Calculated properties

Compound & Symmetry & System & Functional & Remark & Result \\
\hline
tetragonal B$_{2}$NP & P$\bar{4}$m2 & -2% biaxial strain in the (001) plane & DFT (r2SCAN) & without LO-TO splitting & highest zone-center phonon frequency 946 cm⁻¹ \\
orthorhombic BaSeBr & Immm & on the lattice of BaSeI & PBE0 & - & computed band gap 3.7 eV \\
cubic TiWMoIr & F$\bar{4}$3m & - & DFT (r2SCAN) & - & resistivity at 300 K 49 μΩ cm \\
CrP & I41md & on the lattice of VP & DFT (PBEsol) & - & lowest optical phonon at the zone centre (negative if imaginary) 188.4 cm⁻¹ \\